DFT results

formula & symmetry & system & theory & remark & result \\
\hline
SnSiO4 & P21 & (100) surface, 9.3 Å film & HSE06@PBE & - & electron affinity 5.2 eV \\
tetragonal Pd$_{2}$CaGe$_{2}$ & I4/mmm & Hf$_{\mathrm{Ca}}$, 1 in 5 & WC & doubtful: it includes the strain energy of another functional's geometry & substitution energy 1.6 eV \\
SnGe4Si & P3m1 & Sb substituting for Sn, 1 in 4 & PBEsol & doubtful & substitution energy 0.5 eV \\
trigonal SnTiSe$_{4}$ & P$\bar{3}$m1 & Ti$_{\mathrm{Sn}}^{0}$, 24-atom cell, from the pure elements & PBE+D3(BJ) & - & formation energy -1.9 eV \\